Simulation summary

With optB88-vdW//rev-vdW-DF2, we obtain for NH3 on Mo(110) precovered with 1.7 ethylbenzene molecules per nm² (1.75 nm² cell, PhEt: ethylbenzene) (remark: the same calculation in rev-vdW-DF2 missed its lab check on clean surfaces; the search may have missed a lower arrangement of the layer; the clean surface's cell may differ in width) a ΔΔE_ads vs. clean surface (positive = weaker binding) of 0.25 eV. With r²SCAN+rVV10//rev-vdW-DF2, we obtain for RhCl(PF3)2 adsorbed on Rh(111) already carrying 12.7 H adatoms per square nanometre (slab cell with a surface area of 1.57 nm²) (remark: the same calculation in rev-vdW-DF2 missed its lab check on clean surfaces; it may split as it lands; the slab's lower magnetic state isn't used) a ΔΔE_ads vs. clean surface (positive = weaker binding) of 0.56 eV. Calculations on atomic hydrogen adsorbed on ruthenium (0001) with C6H6 preadsorbed at 1.3 per nm² (slab cell with a surface area of 1.59 nm²) with rev-vdW-DF2 (remark: this method missed its lab check on clean surfaces; the clean surface's cell may differ in width) yield a ΔΔE_ads vs. clean surface (positive = weaker binding) of -0.01 eV. Calculations on HF adsorbed on Ir(211) already carrying 12.8 F adatoms per square nanometre (slab cell with a surface area of 1.09 nm²) with optB88-vdW//rev-vdW-DF2 (remark: the same calculation in rev-vdW-DF2 missed its lab check on clean surfaces; the layer rearranges into a higher form than its reference, and a lower one may exist; an adsorbed state may be short-lived; it binds differently on the clean surface) yield a ΔΔE_ads vs. clean surface (positive = weaker binding) of -0.04 eV. With optB88-vdW//rev-vdW-DF2, we obtain for Ni(CO)4 on Al/Ni-terminated NiAl(110) with 6.4 preadsorbed CO per nm² (slab cell with a surface area of 0.94 nm²) (remark: the same calculation in rev-vdW-DF2 missed its lab check on clean surfaces; it binds differently on the clean surface) a ΔΔE_ads vs. clean surface (positive = weaker binding) of 0.07 eV. With r²SCAN+rVV10//rev-vdW-DF2, we obtain for adsorbed SiHCl2 on a NiSi(111) surface terminated by nickel and silicon and already carrying 1.9 acetylacetonate ligands per square nanometer (1.54 nm² cell, acac: acetylacetonate) (remark: the same calculation in rev-vdW-DF2 missed its lab check on clean surfaces; the clean surface's cell may differ in width) a ΔΔE_ads vs. clean surface (positive = weaker binding) of 0.14 eV. With rev-vdW-DF2, we obtain for Al(dmap)(CH3) adsorbed on Al-terminated θ-CuAl2(001) precovered with 10.9 O per nm² (1.83 nm² cell, dmap: 1-dimethylamino-2-propoxide) (remark: this method missed its lab check on clean surfaces; the surface itself rearranges; the layer rearranges into a lower form than its reference; the clean surface's cell may differ in width) a ΔΔE_ads vs. clean surface (positive = weaker binding) of -1.09 eV.